crystal; symmetry; case; theory; remark; result
HfO2; Pca21; Mg on Hf's site next to Si on Hf's site, in its lowest form at each charge; r²SCAN; "the supercell may bias an open shell's anisotropy; not checked against measurements"; "slope of the formation energy with tensile biaxial strain in the (001) plane (charge -3, Fermi level at the valence band top) -122 meV/%; slope of the formation energy with tensile strain under uniaxial stress along [100] (charge -3, Fermi level at the valence band top) 17 meV/%"
α-Al2O3; R-3c, no. 167; carbon substituting for aluminum next to carbon substituting for aluminum, most stable geometry for each charge state; DD-r2SCAN; "the supercell may bias an open shell's anisotropy; not checked against measurements"; "slope of the formation energy with tensile biaxial strain in the (001) plane (charge +3, Fermi level at the valence band top) 351 meV/%; slope of the formation energy with tensile strain under uniaxial stress along [100] (charge +3, Fermi level at the valence band top, minimum over orientations) 83 meV/%; slope of the formation energy with tensile strain under uniaxial stress along [100] (charge +3, Fermi level at the valence band top, maximum over orientations) 153 meV/%"
monoclinic ZnGaInO4; P2/m, no. 10; hydrogen at an interstitial site next to interstitial oxygen, ordered cations, ground-state configuration in each charge state; HSE06; "the pair may not be bound; the supercell may bias an open shell's anisotropy; not checked against measurements"; "slope of the formation energy with tensile biaxial strain in the (001) plane (charge +2, Fermi level at the valence band top) 170 meV/%; slope of the formation energy with tensile strain under uniaxial stress along [100] (charge +2, Fermi level at the valence band top) 34 meV/%"
alpha-quartz SiO2; P3_221, no. 154; osmium substituting for silicon, most stable geometry for each charge state; r²SCAN; "the supercell may bias an open shell's anisotropy; not checked against measurements"; "slope of the formation energy with tensile biaxial strain in the (001) plane (charge -1, Fermi level at the valence band top) -10 meV/%; slope of the formation energy with tensile strain under uniaxial stress along [100] (charge -1, Fermi level at the valence band top, minimum over orientations) -57 meV/%; slope of the formation energy with tensile strain under uniaxial stress along [100] (charge -1, Fermi level at the valence band top, maximum over orientations) 24 meV/%"
beta-Ga2O3; C2/m, no. 12; tantalum substituting for gallium, most stable geometry for each charge state; HSE06; "the supercell may bias an open shell's anisotropy; not checked against measurements"; "slope of the formation energy with tensile biaxial strain in the (001) plane (charge +1, Fermi level at the valence band top) -128 meV/%; slope of the formation energy with tensile strain under uniaxial stress along [100] (charge +1, Fermi level at the valence band top) -3 meV/%"
m-ZrO2; -; oxygen vacancy defect next to a zirconium vacancy defect, most stable geometry for each charge state; HSE06; "the supercell may bias an open shell's anisotropy; not checked against measurements"; "slope of the formation energy with tensile biaxial strain in the (001) plane (charge -3, Fermi level at the valence band top) -176 meV/%; slope of the formation energy with tensile strain under uniaxial stress along [100] (charge -3, Fermi level at the valence band top) -144 meV/%"
beta-Si3N4; -; iridium substituting for silicon, most stable geometry for each charge state; HSE06; "the supercell may bias an open shell's anisotropy; not checked against measurements"; "slope of the formation energy with tensile biaxial strain in the (001) plane (charge 0) -147 meV/%; slope of the formation energy with tensile strain under uniaxial stress along [100] (charge 0, minimum over orientations) -178 meV/%; slope of the formation energy with tensile strain under uniaxial stress along [100] (charge 0, maximum over orientations) 41 meV/%"
monoclinic ZrHfO4; Pc, no. 7; carbon substituting for oxygen next to fluorine substituting for oxygen, ordered alloy, lowest-energy configuration for each charge state; DD-r2SCAN; "the supercell may bias an open shell's anisotropy; not checked against measurements"; "slope of the formation energy with tensile biaxial strain in the (001) plane (charge -2, Fermi level at the valence band top) -138 meV/%; slope of the formation energy with tensile strain under uniaxial stress along [100] (charge -2, Fermi level at the valence band top) 32 meV/%"